{"compound": "tetragonal TaO2(100)/monoclinic BiO2(100)", "method": "r2SCAN+rVV10", "shortest distance across the interface [Å]": 1.73, "interfacial dipole shift [eV]": -0.51}
{"compound": "cubic NiAl(110)/orthorhombic BaI2(001)", "method": "r2SCAN+rVV10", "shortest distance across the interface [Å]": 2.67, "interfacial dipole shift [eV]": 1.15}
{"compound": "face-centered cubic Pd(110)/cubic GaN(110)", "method": "r2SCAN+rVV10", "shortest distance across the interface [Å]": 2.15, "interfacial dipole shift [eV]": -0.06}
{"compound": "cubic TiC(100)/rhombohedral ZnSnO3(11-20)", "method": "r2SCAN+rVV10", "shortest distance across the interface [Å]": 1.94, "interfacial dipole shift [eV]": -1.34}
{"compound": "tetragonal TiAl3(112)/cotunnite-type BaH2(100)", "method": "r2SCAN+rVV10", "shortest distance across the interface [Å]": 1.84, "interfacial dipole shift [eV]": 1.25}
{"compound": "R-3m PtCoO2(01-12) on I-42d ZnGeP2(101)", "method": "r2SCAN+rVV10", "shortest distance across the interface [Å]": 2.06, "interfacial dipole shift [eV]": 0.55}
{"compound": "hexagonal VB2(10-11)/tetragonal CuGaS2(101)", "method": "r2SCAN+rVV10", "shortest distance across the interface [Å]": 1.82, "interfacial dipole shift [eV]": -0.17}
{"compound": "hexagonal Dy(10-11)/orthorhombic InGaN2(010) [wurtzite (10-10)]", "method": "r2SCAN+rVV10", "shortest distance across the interface [Å]": 2.32, "interfacial dipole shift [eV]": -0.65}
{"compound": "P6322 Ni3N(0001) on R-3m SrNiF6(11-20)", "method": "r2SCAN+rVV10", "shortest distance across the interface [Å]": 1.87, "interfacial dipole shift [eV]": -2.16}
{"compound": "cubic HfW2(100)/orthorhombic InPO4(011)", "method": "r2SCAN+rVV10", "shortest distance across the interface [Å]": 2.04, "interfacial dipole shift [eV]": -1.39}
{"compound": "Pnma Co2Si(100) on Pnma SrZnO2(100)", "method": "r2SCAN+rVV10", "shortest distance across the interface [Å]": 1.71, "interfacial dipole shift [eV]": 1.85}
{"compound": "P-3m1 HfTe2(0001) on I4/mmm Sr2TiO4(110)", "method": "r2SCAN+rVV10", "shortest distance across the interface [Å]": 2.92, "interfacial dipole shift [eV]": 0.08}
{"compound": "hexagonal PtSn(10-10)/orthorhombic perovskite BaTiO3(010)", "method": "r2SCAN+rVV10", "shortest distance across the interface [Å]": 2.11, "interfacial dipole shift [eV]": 0.90}
{"compound": "cubic CoSi2(111)/hexagonal perovskite Ba5Nb4O15(0001)", "method": "r2SCAN+rVV10", "shortest distance across the interface [Å]": 3.29, "interfacial dipole shift [eV]": 0.81}
{"compound": "orthorhombic Mo2C(010)/rhombohedral InGaZnO4(11-20)", "method": "r2SCAN+rVV10", "shortest distance across the interface [Å]": 2.06, "interfacial dipole shift [eV]": 0.45}
{"compound": "Fm-3m NbN(100) on P3121 Te(10-10)", "method": "r2SCAN+rVV10", "shortest distance across the interface [Å]": 2.87, "interfacial dipole shift [eV]": -1.72}
{"compound": "Fm-3m ErAs(100) on P-4m2 AlInP2(001) [zincblende (100)]", "method": "r2SCAN+rVV10", "shortest distance across the interface [Å]": 2.95, "interfacial dipole shift [eV]": -0.51}
{"compound": "Pm-3m ScAl3(111) on P3121 GaAsO4(0001)", "method": "r2SCAN+rVV10", "shortest distance across the interface [Å]": 1.84, "interfacial dipole shift [eV]": -0.68}
{"compound": "rock-salt NbN(100)/rhombohedral Ba3As2O8(01-12)", "method": "r2SCAN+rVV10", "shortest distance across the interface [Å]": 2.24, "interfacial dipole shift [eV]": 1.38}
{"compound": "Cmcm NiB(110) on Fd-3m Y2Ti2O7(110)", "method": "r2SCAN+rVV10", "shortest distance across the interface [Å]": 1.39, "interfacial dipole shift [eV]": 1.40}
{"compound": "cubic Ti2C(100)/orthorhombic Ba2In2O5(100)", "method": "r2SCAN+rVV10", "shortest distance across the interface [Å]": 1.85, "interfacial dipole shift [eV]": -0.85}
{"compound": "Pm-3m YPt3(110) on Pnma La2TiO5(100)", "method": "r2SCAN+rVV10", "shortest distance across the interface [Å]": 2.36, "interfacial dipole shift [eV]": 0.20}
{"compound": "C49 ZrSi2(010)/antiferroelectric PbZrO3(001)", "method": "r2SCAN+rVV10", "shortest distance across the interface [Å]": 2.20, "interfacial dipole shift [eV]": 1.36}
{"compound": "C49 ZrSi2(021)/trigonal Mg3Sb2(10-11)", "method": "r2SCAN+rVV10", "shortest distance across the interface [Å]": 2.53, "interfacial dipole shift [eV]": 1.33}